When the Ge_Zr–Si_Zr complex in monoclinic O₂Zr [P2₁/c] (charge +1, spin 1/2, about C1 symmetry, nucleus: O with 3 Zr at 2.12 to 2.25 Å and 1 O at 2.14 Å, with the most spin) is calculated with HSE06 hybrid DFT, the isotropic ¹⁷O HFCC is -79.0 MHz, the anisotropic part b of the ¹⁷O hyperfine interaction (A∥ = a_iso + 2b) is -91.8 MHz, the eQV_zz/h at the ¹⁷O nucleus is -8.56 MHz, the asymmetry parameter η is 0.06, the ∫(ρ↑ − ρ↓) dV over the atom's Voronoi cell is 0.575 electrons and the spin-up minus spin-down s occupation in the atom's PAW sphere is 0.014 electrons. We ran HSE06 hybrid DFT on Pb on Al's site in α-Al2O3 [R-3c] (charge 0, spin 1/2, about C3 symmetry, nucleus: O with 3 Al at 1.81 to 1.94 Å and 1 Pb at 2.10 Å, 2.1 Å from the atom with the most spin, mean of 3 alike) and found that its isotropic ¹⁷O HFCC is -92.4 MHz, its anisotropic part b of the ¹⁷O hyperfine interaction (A∥ = a_iso + 2b) is -27.6 MHz, its eQV_zz/h at the ¹⁷O nucleus is 1.98 MHz, its asymmetry parameter η is 0.36, its ∫(ρ↑ − ρ↓) dV over the atom's Voronoi cell is 0.154 electrons and its spin-up minus spin-down s occupation in the atom's PAW sphere is 0.011 electrons.